Computed values

Calculations on an In atom (neighbours O at 2.07, 2.11, 2.25, 2.26, 2.27 and 2.29 Å; nearest metal Zn at 3.09 Å; 3.21 Å from the defect) at interstitial H (charge +1; as a hydroxyl; nearest metals Zn at 2.5 Å, In at 2.6 Å, Ga at 3.0 Å, In at 3.0 Å and In at 3.2 Å) in InGaZnO4 with an amorphous structure with HSE06 on r²SCAN geometries (remark: such values missed their lab check, which had only other elements; a learned potential made the glass; includes a lasting rearrangement of the glass) yield a QCC C_Q for In-115 of -249 MHz and a quadrupolar asymmetry parameter η_Q of 0.67.